DFT results

Calculations on the reaction cyclo[C(CHCH2)CHCHCHCHCH]* → cyclo[C(CHCH)CHCHCHCHCH]* + H* on Ru(10-15) with rev-vdW-DF2 (remark: this method missed its lab check) yield an energy barrier for the surface reaction from the adsorbed initial state of 0.57 eV and an E_TS relative to the gas-phase reactant of -3.35 eV.